{"formula": "SrLaZn2", "sg": "P4/mmm", "xc": "r²SCAN", "mean Bader basin volume (Sr) [Å³]": 20.7, "mean Bader basin volume (La) [Å³]": 27.1, "mean Bader basin volume (Zn) [Å³]": 31.4}
{"formula": "AcCe₃K₄Se₈", "sg": "#166", "xc": "r2SCAN+rVV10", "mean Bader basin volume (K) [Å³]": 21.8, "mean Bader basin volume (Ce) [Å³]": 21.7, "mean Bader basin volume (Ac) [Å³]": 25.6, "mean Bader basin volume (Se) [Å³]": 41.4}
{"formula": "IrRuBaB₂", "sg": "#119", "xc": "r²SCAN", "mean Bader basin volume (Ba) [Å³]": 26.9, "mean Bader basin volume (Ru) [Å³]": 18.2, "mean Bader basin volume (Ir) [Å³]": 20.9, "mean Bader basin volume (B) [Å³]": 12.0}
{"formula": "UCo5", "sg": "R-3m", "xc": "r²SCAN", "mean Bader basin volume (U) [Å³]": 18.5, "mean Bader basin volume (Co) [Å³]": 12.1}
{"formula": "C₁₂H₁₂CuN₂O₆", "sg": "#9", "xc": "r2SCAN+rVV10", "mean Bader basin volume (N) [Å³]": 12.6, "mean Bader basin volume (H) [Å³]": 4.4, "mean Bader basin volume (Cu) [Å³]": 10.7, "mean Bader basin volume (C) [Å³]": 9.7, "mean Bader basin volume (O) [Å³]": 17.0}
{"formula": "Cs2ThBrCl5", "sg": "I4mm", "xc": "r2SCAN+rVV10", "mean Bader basin volume (Cs) [Å³]": 38.7, "mean Bader basin volume (Th) [Å³]": 19.8, "mean Bader basin volume (Br) [Å³]": 38.5, "mean Bader basin volume (Cl) [Å³]": 34.3}
{"formula": "Zn₃CaK₄F₁₂", "sg": "#229", "xc": "r²SCAN", "mean Bader basin volume (K) [Å³]": 18.6, "mean Bader basin volume (Ca) [Å³]": 10.7, "mean Bader basin volume (Zn) [Å³]": 8.4, "mean Bader basin volume (F) [Å³]": 14.4}
{"formula": "Ba2AgGeSi2", "sg": "Fmmm", "xc": "r²SCAN", "mean Bader basin volume (Ba) [Å³]": 28.2, "mean Bader basin volume (Ag) [Å³]": 26.4, "mean Bader basin volume (Ge) [Å³]": 28.5, "mean Bader basin volume (Si) [Å³]": 25.9}
{"formula": "V3(P2O7)2", "sg": "P-1", "xc": "r2SCAN+U+rVV10", "mean Bader basin volume (V) [Å³]": 9.2, "mean Bader basin volume (P) [Å³]": 2.8, "mean Bader basin volume (O) [Å³]": 14.0}
{"formula": "Ga₄Mg₄Ba₅", "sg": "#87", "xc": "r²SCAN", "mean Bader basin volume (Ba) [Å³]": 34.4, "mean Bader basin volume (Mg) [Å³]": 12.3, "mean Bader basin volume (Ga) [Å³]": 48.2}
{"formula": "IrNi₁₂Co₃", "sg": "#123", "xc": "r²SCAN", "mean Bader basin volume (Co) [Å³]": 10.4, "mean Bader basin volume (Ni) [Å³]": 10.6, "mean Bader basin volume (Ir) [Å³]": 16.1}
{"formula": "OsTl₃Cl₇", "sg": "#8", "xc": "r2SCAN+rVV10", "mean Bader basin volume (Tl) [Å³]": 31.8, "mean Bader basin volume (Os) [Å³]": 13.8, "mean Bader basin volume (Cl) [Å³]": 28.8}
{"formula": "ordered Ga₀.₁₂₅Al₀.₈₇₅", "sg": "#225", "xc": "r²SCAN", "mean Bader basin volume (Ga) [Å³]": 20.1, "mean Bader basin volume (Al) [Å³]": 15.4}
{"formula": "AuCuHfMg", "sg": "#216", "xc": "r²SCAN", "mean Bader basin volume (Mg) [Å³]": 5.6, "mean Bader basin volume (Hf) [Å³]": 14.6, "mean Bader basin volume (Cu) [Å³]": 19.4, "mean Bader basin volume (Au) [Å³]": 28.8}
{"formula": "Pd₂CuS₄", "sg": "#227", "xc": "r²SCAN", "mean Bader basin volume (Cu) [Å³]": 13.9, "mean Bader basin volume (Pd) [Å³]": 14.0, "mean Bader basin volume (S) [Å³]": 20.2}
{"formula": "ScLiK₂P₂", "sg": "#72", "xc": "r2SCAN+rVV10", "mean Bader basin volume (K) [Å³]": 23.1, "mean Bader basin volume (Li) [Å³]": 4.0, "mean Bader basin volume (Sc) [Å³]": 12.0, "mean Bader basin volume (P) [Å³]": 44.2}